Computed values

r2SCAN-D4//ωB97X-D3(BJ) predicts that the gas-phase reaction CH3C(O)OH + cyclo[NHSiH2NHSiH2] → CH3C(O)OSiH2NHSiH2NH2 (second reactant: a molecular model of a silazane ring of two Si; surface modeled: silicon nitride) (remark: not checked against measurements; a structure keeps a stray imaginary mode) has a 298 K activation enthalpy for the singlet channel measured from the separated-reactant asymptote of -40.3 kJ mol⁻¹.
PBE0-D3(BJ) predicts that the gas-phase reaction SiH2I2 + H2O → SiH2I(OH) + HI (remark: not checked against measurements; the barrier from the reactants' complex may be much higher) has a single-step enthalpy barrier at 298 K from separated reactants of 38.3 kJ mol⁻¹ and an Eyring activation entropy of one step at 298 K and 1 bar, with separated reactants as reference of -149 J/(mol K).
PBE0-D3(BJ)//ωB97X-D3(BJ) gives the gas-phase reaction HfCpCl3 + SiH(OSiH3)3 → HfHCpCl2 + SiCl(OSiH3)3 (second reactant: a molecular model of a hydride; surface modeled: silica) (remark: not checked against measurements; the saddle lies below the separated products; another of the model's groups binds in the highest saddle, which may lie too low) a 298 K activation enthalpy for the singlet channel measured from the separated-reactant asymptote of 60.2 kJ mol⁻¹.
RPBE//ωB97M-V predicts that the gas-phase reaction cyclo[CH2CH2CH2CH2CH2CH2] → cyclo[CH2CH2CH2CH2CHCH] + H2 (remark: the same calculation in ωB97M-V missed its lab check on main-group barriers) has an activation enthalpy of an individual reaction step at 298 K of 453.7 kJ mol⁻¹.
PBE0-D3(BJ)//ωB97X-D3(BJ) predicts that the gas-phase addition Ta((CH3)3CN)(N(CH3)2)3 + N2H4 → Ta((CH3)3CNH)(N(CH3)2)3(NH2NH) (remark: not checked against measurements) has a 298 K activation enthalpy for the singlet channel measured from the separated-reactant asymptote of 44.6 kJ mol⁻¹.
ωB97M-V//ωB97X-D3(BJ) predicts that the homogeneous gas-phase silylation step SiH3I + SiH4 → Si2H6 + HI (remark: not checked against measurements) has a 298 K activation enthalpy for the singlet channel measured from the separated-reactant asymptote of 218.7 kJ mol⁻¹.
PW6B95-D3(BJ)//ωB97X-D3(BJ) gives the gas-phase ligand exchange SnCl4 + Si2H6 → SnHCl3 + SiH3SiH2Cl (remark: not checked against measurements) a 298 K activation enthalpy for the singlet channel measured from the separated-reactant asymptote of 116.6 kJ mol⁻¹.
PW6B95-D3(BJ)//ωB97X-D3(BJ) (ωB97X-V for some structures) gives the oxidative addition NiCl2(g) + NH3(g) → NiH(NH2)Cl2(g) (remark: the same calculation in ωB97M-V missed its lab check on activation energies) a 298 K activation enthalpy for the singlet channel measured from the separated-reactant asymptote of 211.1 kJ mol⁻¹.
r2SCAN-D4//ωB97X-D3(BJ) gives the formation of Si2Cl6 from SiCl4 and SiCl2 via gas-phase insertion (remark: the same calculation in ωB97M-V missed its lab check on activation energies) a 298 K activation enthalpy for the singlet channel measured from the separated-reactant asymptote of 34.8 kJ mol⁻¹.
PW6B95-D3(BJ)//ωB97X-D3(BJ) predicts that the bimolecular gas-phase exchange Ga(C2H5)3 + SiH2Cl2 → Ga(C2H5)2Cl + SiH2ClCH2CH3 (remark: not checked against measurements) has a 298 K activation enthalpy for the singlet channel measured from the separated-reactant asymptote of 67.5 kJ mol⁻¹.
PBE0-D3(BJ)//ωB97X-D3(BJ) gives the gas-phase addition MoOF4 + HI → Mo(OH)F4I (remark: not checked against measurements) a 298 K activation enthalpy for the singlet channel measured from the separated-reactant asymptote of 102.3 kJ mol⁻¹.
rev-vdW-DF2//PBE0-D3(BJ) predicts that the gas-phase reaction cyclo[C(CH2CH3)(SiCl3)CHCHCHCH] → cyclo[C(CHCH3)CHCHCHCH] + SiHCl3 (remark: the same calculation in ωB97M-V missed its lab check on main-group barriers) has an activation enthalpy of an individual reaction step at 298 K of 273.1 kJ mol⁻¹.